Simulation summary

At the transition-state theory on RPBE with r2SCAN+rVV10's prefactor level, one W adatom at the A step of Ir(111), the step with a square microfacet (remark: the same calculation in r2SCAN+rVV10 missed its lab check on barriers) shows a per-path rate constant for adatom hopping on the terrace at 25 °C of 59 s⁻¹, a per-path rate constant for adatom hopping on the terrace at 100 °C of 8400 s⁻¹, a per-path rate constant for adatom hopping on the terrace at 250 °C of 2.4e+06 s⁻¹ and a per-path rate constant for adatom hopping on the terrace at 400 °C of 5.5e+07 s⁻¹.

According to transition-state theory on RPBE with r2SCAN+rVV10's prefactor, an isolated Mn adatom at a close-packed step edge of Al(100) (remark: the same calculation in r2SCAN+rVV10 missed its lab check on barriers; the adatom is metastable, as it's lower once it enters or rearranges the surface) has a per-path rate constant for adatom hopping on the terrace at 25 °C of 0.71 s⁻¹, a per-path rate constant for adatom hopping on the terrace at 100 °C of 270 s⁻¹, a per-path rate constant for adatom hopping on the terrace at 250 °C of 230000 s⁻¹ and a per-path rate constant for adatom hopping on the terrace at 400 °C of 9.8e+06 s⁻¹.

According to transition-state theory on r2SCAN+rVV10 with PBEsol's prefactor, a single Cu adatom at a close-packed step of V(110) (remark: this method missed its lab check on barriers; the program warned about an electronic state) has a per-path rate constant for adatom hopping on the terrace at 25 °C of 2e+07 s⁻¹, a per-path rate constant for adatom hopping on the terrace at 100 °C of 1.9e+08 s⁻¹, a per-path rate constant for adatom hopping on the terrace at 250 °C of 2.5e+09 s⁻¹ and a per-path rate constant for adatom hopping on the terrace at 400 °C of 1e+10 s⁻¹.

At the transition-state theory on PBEsol level, a single Sb atom adsorbed at the B step edge (triangular microfacet) of Pd(111) (remark: the same calculation in r2SCAN+rVV10 missed its lab check on barriers; the program warned about an electronic state) shows a per-path rate constant for adatom hopping on the terrace at 25 °C of 1.4e+10 s⁻¹ and a per-path rate constant for adatom hopping on the terrace at 100 °C of 3.9e+10 s⁻¹.

According to transition-state theory on r2SCAN+rVV10 with RPBE's prefactor, a single Mo adatom at an A step (with a square microfacet) of fcc Co(111) (remark: this method missed its lab check on barriers; the adatom is metastable, as it's lower once it enters or rearranges the surface; the saddle is unconfirmed; functionals disagree on its spin) has a per-path rate constant for adatom hopping on the terrace at 25 °C of 1.6e+09 s⁻¹, a per-path rate constant for adatom hopping on the terrace at 100 °C of 7.2e+09 s⁻¹, a per-path rate constant for adatom hopping on the terrace at 250 °C of 4.2e+10 s⁻¹ and a per-path rate constant for adatom hopping on the terrace at 400 °C of 1.1e+11 s⁻¹.

At the transition-state theory on r2SCAN+rVV10 with PBEsol's prefactor level, a single Au adatom at an A step (with a square microfacet) of Ru(0001) (remark: this method missed its lab check on barriers; the slab's magnetism may be an artefact) shows a per-path rate constant for adatom hopping on the terrace at 25 °C of 1.5e+10 s⁻¹ and a per-path rate constant for adatom hopping on the terrace at 100 °C of 3.4e+10 s⁻¹.

At the transition-state theory on r2SCAN+rVV10 level, an isolated Hf adatom at a close-packed step edge of Pt(100) (remark: this method missed its lab check on barriers; the adatom is metastable, as it's lower once it enters or rearranges the surface; the program warned about an electronic state) shows a per-path rate constant for adatom hopping on the terrace at 25 °C of 3.7e-16 s⁻¹, a per-path rate constant for adatom hopping on the terrace at 100 °C of 1.4e-10 s⁻¹, a per-path rate constant for adatom hopping on the terrace at 250 °C of 0.00034 s⁻¹ and a per-path rate constant for adatom hopping on the terrace at 400 °C of 1.2 s⁻¹.

According to transition-state theory on RPBE with r2SCAN+rVV10's prefactor, one Mg adatom at the A step of Cu(111), the step with a square microfacet (remark: the same calculation in r2SCAN+rVV10 missed its lab check on barriers; only a scale, as the barrier is under 3 kT) has a per-path rate constant for adatom hopping on the terrace at 25 °C of 8.2e+11 s⁻¹, a per-path rate constant for adatom hopping on the terrace at 100 °C of 9.8e+11 s⁻¹, a per-path rate constant for adatom hopping on the terrace at 250 °C of 1.2e+12 s⁻¹ and a per-path rate constant for adatom hopping on the terrace at 400 °C of 1.3e+12 s⁻¹.